Simulation summary

Task: estimate the r²SCAN on r²SCAN+rVV10 geometries result for an I atom (bonded to 3 Pd of the surface; one of 2 alike) of reacted SiH2I2 (split into SiH (on Pd), H (on Pd) and 2 × I (on Pd)) on bare Pd(111) (coverage 0.95 per nm²) (remark: other products may be lower).
Answer: ground-state Bader charge of I -0.06 e, Bader charge of I with the core hole (hole charge included) 0.12 e and increase in the adsorbate's Bader electron population with the core hole (an overestimate of the charge transfer) 0.87

Q: What does r²SCAN on r²SCAN+rVV10 geometries give for an I atom (bonded to Hf, and to Hf of the surface; I-Hf 2.93 Å, I-surface Hf 3.18 Å) of intact adsorbed HfI4 on bare, unpassivated (-111) surface of the monoclinic polymorph of HfO2 (surface concentration Γ = 0.76 nm⁻²)?
A: The ground-state Bader charge of I is -0.60 e, the Bader charge of I with the core hole (hole charge included) is 0.08 e and the increase in the adsorbate's Bader electron population with the core hole (an overestimate of the charge transfer) is 0.22.

Q: What does DFT (r2SCAN) give for one I atom captured by the Ni monovacancy in nickel monosilicide (NiSi) (Pnma) (I coordination: 5 Ni + 4 Si, one Si atom shifted from Si site to Ni site)?
A: The I Bader charge is -0.08 e and the V_Bader(I) is 19.9 Å³.